Q: What does rev-vdW-DF2 give for the reaction IrCl* + H* → Ir* + HCl* on Al/Ir-terminated IrAl(110) (remark: this method puts whole depositions too far uphill)?
A: The reaction energy for separately adsorbed reactants and products is 1.92 eV.

Task: estimate the ωB97M-V//r2SCAN+rVV10 result for the reaction MoOCl4 → MoOCl3* + Cl* on amorphous Al2O3 bearing 7.2 fluorine atoms per square nanometer (slab cell with a surface area of 1.11 nm²) (remark: not checked against measurements; one patch of a glass that a learned potential made; the slab has a lower form).
Answer: ΔE, separated reactants → adsorbed products -1.21 eV

Q: What does HSE06-D3(BJ)//r2SCAN+rVV10 give for the reaction [C4H10O3P]* + Ru(tmm)(CO)3 → [C4H10O3P]Ru(tmm)(CO)2* + CO (Ru(tmm)(CO)3 = tricarbonyl(trimethylenemethane)ruthenium) at a full inhibitor layer of butylphosphonic acid (bound by BuPO3H2 + OH* → PC4H10O3* + H2O; 3.4 per nm²) on a-SiO2 (4.1 OH/nm²) (slab cell with a surface area of 1.45 nm²) (remark: not checked against measurements; one patch of a glass that a learned potential made; the slab has a lower form)?
A: The ΔE, separated reactants → adsorbed products is 0.59 eV and the reaction energy from the separated reactants to the separated products is 0.88 eV.

Q: What does r2SCAN+rVV10//rev-vdW-DF2 give for *CH3OH → *CH3O + *H on Al3Ta(110) (Al-terminated) (remark: not checked against measurements)?
A: The reaction energy for separately adsorbed reactants and products is -0.79 eV.

Q: What does RPBE//rev-vdW-DF2 give for the reaction MoO2Br2* → MoO2Br* + Br* on Mo(321) (remark: this method puts whole depositions too far uphill)?
A: The reaction energy for separately adsorbed reactants and products is -0.68 eV.

Task: estimate the r2SCAN+rVV10 result for the reaction [C5H14NSi]* + HfI4 → I* + [C5H14NSi]HfI3* at a full inhibitor layer of (dimethylamino)trimethylsilane (bound by SiMe3(NMe2) → SiC5H14N* + ½ H2; 1.9 per nm²) on Ru(0001) (clean surface) (slab cell with a surface area of 1.57 nm²) (remark: not checked against measurements).
Answer: ΔE, separated reactants → adsorbed products -0.88 eV

Q: What does RPBE//rev-vdW-DF2 give for CH2C* dissociation into CH2* and C* on W(110) (remark: not checked against measurements)?
A: The reaction energy for separately adsorbed reactants and products is -0.18 eV.

Q: What does rev-vdW-DF2 give for the reaction EtCpH* → (EtCp)* + H* on Al/Ni-terminated NiAl(110) (EtCpH: 1-ethylcyclopentadiene) (remark: not checked against measurements)?
A: The reaction energy for separately adsorbed reactants and products is -0.20 eV.

Q: What does PBE0-D3(BJ) on r2SCAN+rVV10 geometries give for the reaction Zn-O + HF → Zn-F + H-O of one molecule with one Zn-O bond in amorphous InGaZnO4 (at one 1.97 Å bond picked as typical, with the attacked Zn bonded to 5 O, and the leaving O to 1 Ga, 1 Zn and 1 In at angles of 99° and 126° to the bond) (remark: the same calculation in r2SCAN+rVV10 missed its lab check on reaction energies; a learned potential made the glass; other bonds change too; the search is unsure in glasses with a metal; the molecule falls apart with no barrier; the attacked bond doesn't fully break; includes a lasting rearrangement of the glass)?
A: The energy of reaction from the separated gas molecule and glass, negative when energetically favored is 0.17 eV.

Q: What does RPBE//rev-vdW-DF2 give for *CH3C(CH2)NCH → *CH2C(CH2)NCH + *H on CoSi2(111) (Si-terminated) (remark: not checked against measurements)?
A: The reaction energy for separately adsorbed reactants and products is 0.43 eV.

Task: estimate the optB88-vdW//r2SCAN+rVV10 result for the reaction Mo(CO)6 → Mo(CO)5* + CO on 4H-SiC(0001), with one H on each top Si atom (0.98 nm² cell) (remark: not checked against measurements; on the hexagonally stacked one of this polytype's two terraces).
Answer: ΔE, separated reactants → adsorbed products 0.58 eV, reaction energy from the separated reactants to the separated products 0.79 eV and byproduct desorption energy, E_des 0.21 eV

Task: estimate the HSE06-D3(BJ)//r2SCAN+rVV10 result for the reaction BH2* → BH* + H* (decomposition of an adsorbed fragment; the group's H moves to a surface Si atom that is three or more bonds from its site, and its B atom bonds to a surface Si atom that is two bonds from its site) at the two atoms of one dimer (Si-BH2 and Si-H) on otherwise clean silicon(001)-2×1, strained by +1.5% in-plane (lateral cell area of 2.44 nm²) (remark: not checked against measurements; a bare dimer is flat rather than buckled in some state; on this stretched face a flat dimer may be lower; the surface rearranged as it relaxed).
Answer: best-site reaction energy to the product, among the sites sampled -0.78 eV